beta′-AgZn was studied in DFT (PBEsol), where its density equals 9.498 g/cm³, its mean distance to the nearest neighbour equals 2.700 Å, its lattice constant a equals 3.117 Å and its mean distance from the Ag site to its 8 nearest neighbours equals 2.700 Å. In the lab, it shows a = 3.16 Å (β', CsCl type, 298 K). Pb3SO6 [Cmcm] was studied in rev-vdW-DF2, where its density equals 6.875 g/cm³, its mean distance to the nearest neighbour equals 1.893 Å, its lattice constant a equals 10.33 Å, its lattice constant b equals 11.80 Å, its lattice constant c equals 5.943 Å and its mean distance from the S site to its 4 nearest neighbours equals 1.491 Å. Experiment gives Pb3SO6 (β, monoclinic, P21/m) a density of 7.6 g/cm³. PbGe3Te4 [Pm] was studied in r²SCAN+rVV10, where its density equals 6.625 g/cm³, its mean distance to the nearest neighbour equals 2.813 Å, its lattice constant a equals 4.398 Å, its lattice constant b equals 4.219 Å, its lattice constant c equals 12.70 Å and its β of the conventional cell equals 95.76 °. Cd4SSeTe2 [Pm] was studied in DFT (r2SCAN), where its density equals 5.463 g/cm³, its mean distance to the nearest neighbour equals 2.656 Å, its lattice constant a equals 7.265 Å, its lattice constant b equals 4.447 Å, its lattice constant c equals 7.676 Å and its β of the conventional cell equals 90.07 °.